When LiTaO2 (R3m) (start: r²SCAN, carriers: holes) is calculated with G₀W₀@r2SCAN, with spin-orbit coupling where it matters, averaged at 300 K, over all directions, the avg. mh* at the G0W0 level is 0.63 mₑ.

When SiC (Pbca) (start: r²SCAN, carriers: holes) is calculated with G₀W₀@r2SCAN, with spin-orbit coupling where it matters, averaged at 300 K, over all directions, the avg. mh* at the G0W0 level is 0.76 mₑ. In the lab, SiC (α, hexagonal, P63mc) shows a hole mass of 1 m_e.

When Al₂GeO₅ (Pnnm) is calculated with G₀W₀@r2SCAN, with spin-orbit coupling where it matters, averaged at 300 K, over all directions, the avg. mh* at the G0W0 level is 2.99 mₑ.

We ran G₀W₀@r2SCAN, with spin-orbit coupling where it matters, averaged at 300 K, over all directions on CdZnTe2 (I-42d) and found that its avg. mh* at the G0W0 level is 0.48 mₑ.